Simulation summary

Within r2SCAN+rVV10 on rev-vdW-DF2 geometries, an ordered monolayer of the sulfonic acid C8H18O3S (R-SO3H → RSO3* + ½ H2, R = octyl) on bare Ni(111) (4.81 molecules per nm², 1 per cell) (remark: not checked against measurements) is found to have a ΔE_rxn per molecule (vs uncoated surface + gas, negative if favourable) of -2.08 eV and a substrate workfunction (WF) before SAM deposition of 5.00 eV. An ordered monolayer of the phosphonic acid C2H7O3P (R-PO(OH)2 → RPO3H* + H*, R = ethyl, H* on a surface anion) on bare wurtzite ZnO(10-10) (3.98 molecules per nm², 2 per cell) was studied in BEEF-vdW on rev-vdW-DF2 geometries (remark: not checked against measurements; a proton has passed between the heads, so the equation gives their average form), where its ΔE_rxn per molecule (vs uncoated surface + gas, negative if favourable) equals -2.63 eV.